compound; space group; system; observed; method; result
Mg2SrWO6; C2/m; -; -; TASK; electron band mass 1.26 m0
Ba₃SiSe₄O; #160; -; -; PBEsol; K_0 38 GPa
CrGe2; I4/mmm; -; -; HSE06; K_0 170 GPa
Y2C3N6; C2/m; -4.5% biaxial strain in the (001) plane; -; r2SCAN; V/N 11.8 Å^3/atom
CaSnO2S; P4mm; -; -; PBEsol; lowest zone-center optical phonon frequency (negative if imaginary) 122.2 1/cm
Sr₄GeTeI₂; #10; +3% uniaxial strain parallel to [100]; -; PET-OMAD-S (machine-learned potential); V/N 37.6 Å^3/atom
BaClBr; #129; -; -; DD-r2SCANH; calculated band gap 7.34 eV
2H graphite (carbon); -; applied [112̄0]–[0001] shear of +3.6%; unstrained C (graphite, P63/mmc): band gap = 0.0 eV (0 K); HSE06; calculated band gap 0.00 eV